Calculated properties

Task: estimate the MACE-MPA-0 (machine-learned potential) result for Mg3Bi2 (#224).
Answer: average volume per atom 33 Å³ per atom

Q: What does PBEsol give for Mg2AgCd (Fm-3m) (+1% uniaxial strain along [111])?
A: The average volume per atom is 19 Å³ per atom.

Task: estimate the PBE result for Ta4NiP (P4/mcc).
Answer: average volume per atom 16 Å³ per atom

Q: What does PBE give for TaW (#65)?
A: The average volume per atom is 17 Å³ per atom.